Hg2NiO6Te [R-3], (0001)-oriented surface / DFT-r2SCAN / surface energy 0.77 J/m²
nitronium tetranitratoaurate [P21/c], (111)-oriented surface / r2SCAN+rVV10 / surface energy 0.23 J/m²
CuO48Pb16Ti3Zr12 [P1], (010)-oriented surface / DFT-r2SCAN / surface energy 1.09 J/m²
Bi3SbTe6 [Cm], (20-1)-oriented surface / r2SCAN+D4 / surface energy 0.36 J/m²
PtSe7Ta2 [C2/m], (100)-oriented surface / r2SCAN+rVV10 / surface energy 0.19 J/m²
C2Hf3 [Fddd], (102)-oriented surface / DFT-r2SCAN / surface energy 2.42 J/m²
sodium dichromate [P-1], (010)-oriented surface, no spin / DFT-r2SCAN / surface energy 0.22 J/m²
O6Sb2U [C2/m], (001)-oriented surface / r2SCAN+U+rVV10 / surface energy 0.29 J/m²